Calculated properties

We ran optB88-vdW on ZrS2 (zirconium disulphide) (space group P63mc) (fixed VS2 cell) and found that its theoretical bandgap is 0.0 eV. As measured, ZrS2 (P-3m1) has a band gap of 1.68 eV (n-type).
We ran HISS on Ta2Si (ditantalum silicide) (space group P-3m1) (-3% biaxial strain parallel to (10-10), zero out-of-plane strain) and found that its theoretical bandgap is 0.0 eV. As measured, unstrained Ta2Si (I4/mcm) has a band gap of 0 eV (metallic, no gap).
When V6GeSn5 (space group P3m1) is calculated with HSE06 (remark: doubtful), the theoretical bandgap is 0.0 eV.
We ran HSE06 on GaAl3PN3 (space group Pm) (remark: doubtful) and found that its theoretical bandgap is 0.4 eV.
When Ir5Pt (space group Cmmm) is calculated with BLYP, the theoretical bandgap is 0.0 eV.
When MgRuGe2O6 (space group C2/m) is calculated with HSE06 (remark: doubtful), the theoretical bandgap is 1.3 eV.
We ran HSE06 on TiRuTe (space group F-43m) and found that its theoretical bandgap is 1.7 eV.
We ran GW (G₀W₀@HSE06) on Au3Al2RhS6 (space group C2/m) and found that its theoretical bandgap is 2.6 eV.
We ran DD-RSH-CAM on Ag2Ga2S3Te (space group C2) (ε_biax = -1.5% in the (001) plane) and found that its theoretical bandgap is 2.3 eV.
When Nb2GaC (space group R3m) is calculated with SCAN, the theoretical bandgap is 0.0 eV.
When Be2Zn2SeS3 (space group Cm) is calculated with DD-RSH-CAM, the theoretical bandgap is 4.5 eV.
When V2MoO8 (space group Cmm2) (-2.25% uniaxial deformation along [010]) is calculated with optB88-vdW, the theoretical bandgap is 1.0 eV.
We ran r2SCAN on HfNi5 (space group Cmmm) and found that its theoretical bandgap is 0.0 eV.
We ran ωB97X on K4SiGeSb4 (space group I222) (fixed K4SiGeAs4 cell) and found that its theoretical bandgap is 4.8 eV.
When ZnSiN2 (zinc silicon nitride) (space group R3m) is calculated with r2SCAN+D3(BJ), the theoretical bandgap is 1.2 eV.
When TaGa (space group Cmcm) is calculated with HSE06, the theoretical bandgap is 0.0 eV.